First-principles data

With transition-state theory on rev-vdW-DF2//r2SCAN+rVV10 (no better than guessing on published processes), we obtain for the initial uptake of bis(tert-butylimido)bis(dimethylamido)molybdenum after the inhibitor acetylacetone (enol) (100 Pa; a full layer wherever it stays) on bare W(110) vs. amorphous Si₃N₄ (4.3 nm⁻² NH₂, 4.3 nm⁻² NH) (precursor at 10 Pa) (remark: this method missed its lab check on sticking probabilities; first steps on ideal surfaces, not a film's selectivity; one patch of a glass that a learned potential made; the slab has a lower form; this approach missed its lab check on selectivity; uptake on W(110) is rough) a base-10 logarithm of the uptake rate on W(110) relative to Si₃N₄ at 150 °C of -42.0 and a base-10 logarithm of the uptake rate on W(110) relative to Si₃N₄ at 250 °C of -35.1.